Calculated properties

Compound  Space group  System  Method  Remark  Result
titanium nitride (TiN)  Fm-3m  Bi-for-Ti substitution (Bi_Ti)  DFT-r2SCAN  -  Bader charge on Bi 1.68 e; magnetic moment on the Bi atom 0 Bohr magnetons; V_rel 14.4 Å^3; minimum Bi-N distance 2.27 Å
IGZO (InGaZnO4)  P2/m  Al-Li pair (Al_Zn–Li_Zn), Ga and Zn ordered in rows, charge +1, spin 1/2, about C1 symmetry, nucleus: O with 2 Ga at 1.85 to 2.12 Å and 2 Zn at 2.06 to 2.08 Å, 2.6 Å from the atom with the most spin  DFT-HSE06  -  ¹⁷O principal hyperfine coupling constant (smallest in magnitude) 3.95 MHz; ¹⁷O HFC principal value A_ii (second largest in magnitude) 4.19 MHz; ¹⁷O principal hyperfine coupling constant (largest in magnitude) -36.8 MHz; core-polarisation term of the isotropic ¹⁷O HFCC 11.4 MHz
amorphous oxide of In and Ga in the atomic ratio 1:1  -  O atom (bonded to 2 In and 1 Ga; 2.84 Å from the defect) at an O vacancy holding one H (charge -1; as H on metal; the missing O was bonded to 4 In; nearest metals In at 2.0 Å, In at 2.1 Å, In at 2.3 Å, In at 2.4 Å and In at 3.8 Å)  DFT-r2SCAN  not checked against measurements; a learned potential made the glass; it may ionize in a larger cell; metals trap two of the electrons, and in HSE06 such forms are almost never as stable as charge +1; without the cell's charged background, about 0.2 eV higher per unit of positive charge; with the core hole its sign may differ  initial-state O 1s core-level shift (CLS) from the mean O binding energy in the defect-free film -0.41 eV; initial-state O 1s core-level binding energy shift relative to the same atom in the defect-free structure -0.03 eV
HfO2-covered Si(001)  -  Si atom (bonded to 1 O at 1.77 Å, 2 Si at 2.42 to 2.43 Å and 1 Hf at 3.08 Å; 1.3 Å from the defect's centre; 0.1 Å into the Si from the interface) at an O vacancy (charge 0; 1.0 Å into the amorphous HfO2 from the interface) in a stack  PBEsol ΔSCF on HSE06 geometries  atoms' shifts narrowly missed their lab check; one small model of the interface; the frozen core made Si's shifts 12% too large in test molecules  Si 2p chemical shift relative to the same atom in the absence of the defect -0.88 eV; initial-state part of the defect-induced Si 2p BE shift (same atom, with vs. without the defect) -0.50 eV; Si 2p ΔBE, final-state part (with defect minus without, same atom) -0.38 eV
o-hafnium oxide  Pca2_1  Sc-Ta pair (Sc_Hf–Ta_Hf), in its lowest form at each charge  DFT-HSE06  not checked against measurements  (+/0) thermodynamic transition level above the valence band edge 0.58 eV; pressure coefficient of ε(+1/0) − E_V -3 meV/GPa; rate of change with pressure of E_C − E_T for the (+1/0) level 12 meV/GPa
AlN(0001) with 3/4 ML of F (1 ML = one per top-layer Al atom)  -  surface Al atom (bonded to 3 N and F; 1.8 Å below the adsorbate-free surface's top heavy atom) beside intact adsorbed WF6, coverage 1.00 per nm²  PBEsol ΔSCF on r²SCAN+rVV10 geometries  its lab check passed, but had no case like this; the slab has an unscreened polarization field; the slab's own field lowers the top's lines by roughly 0.55 eV against the substrate's; its calibration, in a metal, may not carry over; a bond of the surface opens  Al 2p3/2 core ionization energy (relative to the vacuum level of the surface with no adsorbate, calibrated using one experimental peak) 80.72 eV
SiO2(0001) (α-quartz, 9.7 geminal SiOH/nm²)  -  etch step (*O)SiF3 + ClF3(g) → *OClF2 + SiF4(g) (ClF3 breaking the last Si-O back bond; once the site has reacted with 1 HF), 1.44 nm² cell  HSE06-D3(BJ)//r²SCAN+rVV10  not checked against measurements; a better way to the gas may need less  desorption energy of the gas-phase product 0.33 eV
diamond (carbon)  -  substitutional Se (Se_C), charge +1, spin 1/2, about Cs symmetry, nucleus: C with 3 C at 1.49 to 1.54 Å and 1 Se at 1.80 Å, 1.8 Å from the atom with the most spin, mean of 2 alike  r²SCAN on HSE06 geometries  -  Voronoi spin population of the atom 0.136 electrons